{"compound": "bare Mo(110)", "system": "ordered monolayer of the alkyne C10H18 (R-C≡CH → RCC* + ½ H2, R = octyl)", "method": "BEEF-vdW on rev-vdW-DF2 geometries", "remark": "not checked against measurements; a small difference, which magnifies errors", "reaction energy per added molecule (on going from 3.58 to 4.09 per nm², negative if favourable) [eV]": -3.2, "reaction energy per added molecule (on going from 4.09 to 4.77 per nm², negative if favourable) [eV]": -2.6}
{"compound": "reaction Ru(C6H6)(tmm)(g) + 4 CH3CH2OH(g) → Ru(s) + 4 CH3CHO(g) + 5 C2H4(g)", "system": "tmm: trimethylenemethane", "method": "ωB97M(2) with measured sublimation enthalpies", "remark": "the same calculation in ωB97M-V missed its lab check", "reaction enthalpy at 298 K [eV]": 3.14}
{"compound": "HfSiO4", "space_group": "I41/amd", "system": "vacancy of Hf next to interstitial H, charge -1, C1 symmetry, local vibrational mode: the highest of 3 found about its light atoms, mainly a stretch of O-H", "method": "r2SCAN", "remark": "further local modes may be missing", "share of the mode's kinetic energy (on the defect's H)": 0.94, "share of the mode's kinetic energy (on an O 0.98 Å from the defect's H)": 0.06, "angle of the motion from the c axis (for the defect's H) [degrees]": 85}
{"compound": "O interstitial in low-density amorphous InGaZnO4 (4.75 g/cm³)", "system": "at a site where it rests at charge 0 as a peroxide ion, with O bonded to Ga at 1.86 Å, and O bonded to Zn at 1.97 Å, In at 2.14 Å, Fermi level at the conduction band minimum, against ½O2", "method": "DD-PBE0", "remark": "a learned potential made the glass; not checked against measurements, and a related check on crystals missed; one site in one model", "formation energy (charge 0) [eV]": 0.90, "formation energy (charge -2) [eV]": -2.19}
{"compound": "W", "space_group": "Im-3m", "system": "W migration by the vacancy mechanism, path: a nearest-neighbour hop", "method": "PBEsol", "remark": "this method missed its lab check", "migration barrier at a hydrostatic volume change of -1.5% [eV]": 1.777, "migration barrier at a hydrostatic volume change of +1.5% [eV]": 1.742, "migration barrier at -2% biaxial strain in the (110) plane in the most favourable orientation [eV]": 1.646, "migration barrier at +2% biaxial strain in the (110) plane in the most favourable orientation [eV]": 1.612, "migration barrier at -1% strain under uniaxial stress along [100] in the most favourable orientation [eV]": 1.757, "migration barrier at +1% strain under uniaxial stress along [100] in the most favourable orientation [eV]": 1.747}
{"compound": "hydrogen-passivated silicon (001) surface with 2×1 periodicity", "system": "reaction GeH4(g) + H* → GeH3* + H2(g) (exchange with a surface group; the molecule's Ge atom gives one of its own H atoms to the leaving group, and takes the surface's) at a surface Si atom, surface cell area 2.36 nm²", "method": "ωB97M-V//r2SCAN+rVV10", "remark": "not checked against measurements", "adsorption energy before reaction (negative if bound) [eV]": -0.27, "reaction energy (from the separated reactants to the separated products) [eV]": -0.25, "reaction energy (from the separated reactants to the adsorbed products, before desorption) [eV]": -0.29, "desorption energy of the gaseous product [eV]": 0.04}
{"compound": "isolated Cu adatom at an Mn-alloyed B-type step edge on Cu(111) (Mn in alternate edge sites)", "method": "transition-state theory on RPBE with PBEsol's prefactor", "remark": "the same calculation in r2SCAN+rVV10 missed its lab check on barriers; the added element's arrangement is assumed", "rate per path of descending the step by a hop (25 °C) [s⁻¹]": 180000, "rate per path of descending the step by a hop (100 °C) [s⁻¹]": 4.8e+06, "rate per path of descending the step by a hop (250 °C) [s⁻¹]": 2.1e+08, "rate per path of descending the step by a hop (400 °C) [s⁻¹]": 1.7e+09}
{"compound": "hydroxylated monoclinic ZrO2(-111), with 4.5 bridging OH per nm², carrying the product of MoCl5 → MoCl4* + Cl*", "system": "reaction MoCl4* + H2 → MoHCl3* + HCl, 1.33 nm² cell", "method": "r2SCAN+rVV10", "remark": "not checked against measurements; an unconfirmed saddle; the precursor's own reaction is doubtful; the reference surface relaxed to a lower form", "activation barrier (from the adsorbed state) [eV]": 1.45, "transition-state energy (relative to the separated reactants) [eV]": 1.33}
{"compound": "alpha-quartz SiO2", "space_group": "P3221", "system": "B on Si's site, net spin 2 μB at charge +1 and 1 μB at charge 0, in a metastable form at charge +1", "method": "r2SCAN", "remark": "the same atoms are lower as another defect; one charge would lose its carrier to a band; one vibration describes it poorly; such barriers missed their lab check, and real ones can be far lower", "classical capture barrier from the configuration-coordinate curves (hole capture at charge 0) [eV]": 0.26}
{"compound": "wurtzite AlN doped with In (8.33% of all cation sites), with the dopants restricted to alternating c-planes", "system": "unstrained Al44In4N48 supercell", "method": "LDA", "remark": "the same calculation in r2SCAN+rVV10 missed its lab check", "electromechanical coupling kt² [%]": 6.9}
{"compound": "the aqueous cleavage of the Si-Si bond of SiH2(OH)-SiH2SiH3 (a cluster model of silicon) by F⁻", "system": "3 further explicit waters, etchant at 1 mol/L, associative path", "method": "B3LYP-D4/C-PCM", "remark": "this method missed its lab check", "Gibbs energy rise at 25 °C (between the two points that set ωB97M-V's barrier) [kJ/mol]": 72.1}
{"compound": "gas-phase dissociative ionization e⁻ + InH3(SMe2) → InH2(SMe2) + H⁺ + 2 e⁻", "method": "B2GP-PLYP-D3(BJ)//ωB97X-D3(BJ)", "remark": "not checked against measurements", "thermochemical threshold energy at 0 K [eV]": 16.62}
{"compound": "β-Ga2O3", "system": "Cr replacing Ga (CrGa), charge +1, spin 1, on the Ga site with 6 O at a mean 2.00 Å, about Cs symmetry, nucleus: O with 1 Cr at 1.85 Å and 2 Ga at 1.89 Å, 1.85 Å from the atom with the most spin", "method": "HSE06", "isotropic ¹⁷O hyperfine coupling a [MHz]": 7.33, "axial ¹⁷O hyperfine coupling b (A∥ = a + 2b) [MHz]": 5.11, "quadrupole coupling eQVzz/h of ¹⁷O [MHz]": 3.87, "field-gradient asymmetry η": 0.47, "net spin on the atom (in its Voronoi cell) [electrons]": -0.049, "net s spin on the atom (in its PAW sphere) [electrons]": -0.002}
{"compound": "2H-MoS2", "space_group": "P63/mmc", "system": "interstitial Ru", "method": "r2SCAN+rVV10 with HSE06 band edges", "remark": "a lower state may be missing", "zero phonon line (hole capture at charge -1) [eV]": 0.82, "relaxation energy (hole capture at charge -1) [eV]": 0.06, "emission width at 300 K (hole capture at charge -1) [eV]": 0.13}
{"compound": "dissociative electron ionisation of an isolated SiCl(NH2)2 molecule into Si(NH2)2⁺, atomic chlorine and 2 outgoing electrons", "method": "B2GP-PLYP-D3(BJ)//ωB97X-D3(BJ)", "remark": "not checked against measurements", "thermochemical threshold energy at 0 K [eV]": 10.88}
{"compound": "gas-phase reaction P(OiPr)3 + H2O → P(OH)(OiPr)2 + iPrOH", "method": "PBE0-D3(BJ)", "magnitude of the transition state's imaginary frequency [cm-1]": 306, "O-H distance in the transition state (breaking bond) [Å]": 1.470, "P-O distance in the transition state (breaking bond) [Å]": 1.932, "O-H distance in the transition state (forming bond) [Å]": 1.033, "P-O distance in the transition state (forming bond) [Å]": 1.946}